{"formula": "2H-WS2", "sg": "P63/mmc", "case": "interstitial H, 2H polytype, at the measured lattice, charge -1, Cs symmetry, local vibrational mode: the highest of 4, mainly a stretch of S-H", "xc": "RPBE", "remark": "rough, as the stretch pulls hard on its neighbours", "harmonic vibrational frequency [cm^-1]": 1336}
{"formula": "low quartz (SiO2)", "case": "defect pair of carbon replacing oxygen and carbon replacing silicon (C_O–C_Si), charge +1, C1 symmetry, local vibrational mode: the 2nd highest of 3, shared by the defect's C and C", "xc": "RPBE at r2SCAN's lattice", "remark": "its lab check passed, but had no case like this", "harmonic vibrational frequency [cm^-1]": 1427}
{"formula": "4H-SiC", "sg": "#186", "case": "defect pair of titanium replacing silicon and the oxygen interstitial (Ti_Si–O_i), 4H polytype, charge 0, Cs symmetry, local vibrational mode: the 2nd highest of 2, in a phonon gap", "xc": "PBEsol at r2SCAN's lattice", "remark": "its lab check passed, but had no case like this; the structure may be metastable in r2SCAN", "harmonic vibrational frequency [cm^-1]": 667}
{"formula": "monoclinic HfO2", "case": "defect pair of silicon replacing hafnium and tin replacing hafnium (Si_Hf–Sn_Hf), charge -2, C1 symmetry, local vibrational mode: the 2nd highest of 3", "xc": "PBEsol at r2SCAN's lattice", "remark": "its lab check passed, but had no case like this; the structure may be metastable in r2SCAN", "harmonic vibrational frequency [cm^-1]": 854}
{"formula": "gaseous ZnHCl", "case": "name: chlorohydridozinc", "xc": "ωB97X-D3(BJ)", "harmonic normal-mode frequency no. 1 of 4 counted from the lowest [cm^-1]": 430, "harmonic normal-mode frequency no. 2 of 4 counted from the lowest [cm^-1]": 450, "harmonic normal-mode frequency no. 3 of 4 counted from the lowest [cm^-1]": 450, "harmonic normal-mode frequency no. 4 of 4 counted from the lowest [cm^-1]": 2005}
{"formula": "diamond-cubic Ge", "sg": "Fd-3m", "case": "N on Ge's site next to interstitial H, at the measured lattice, charge 0, C3v symmetry, local vibrational mode: the 2nd highest of 4, a bend or wag of H across its bond to N, 2-fold degenerate", "xc": "RPBE", "harmonic frequency calculated in the 64-atom host supercell with one k-point [cm^-1]": 1018}
{"formula": "amorphous Si2N2O with 1.7 NH2, 3.4 OH and 3.4 NH per nm²", "case": "band of the Si-O stretch of OH bonded to Si (the lower in wavenumber of 2 such; 2 modes per cell), 1.2 nm² cell", "xc": "PBEsol", "remark": "such values missed their lab check in r2SCAN+rVV10; one small patch, and a learned potential made the glass", "mean harmonic wavenumber weighted by IR intensity [cm^-1]": 875}
{"formula": "zincblende SiGe", "case": "defect pair of phosphorus replacing germanium and the hydrogen interstitial (P_Ge–H_i), an ordered alloy, charge 0, C3v symmetry, local vibrational mode: the 2nd highest of 4, a bend or wag of H across its bond to Si, 2-fold degenerate", "xc": "r2SCAN", "harmonic vibrational frequency [cm^-1]": 819, "harmonic frequency calculated in the 64-atom host supercell with one k-point [cm^-1]": 789, "harmonic frequency with the defect's H replaced by D [cm^-1]": 584}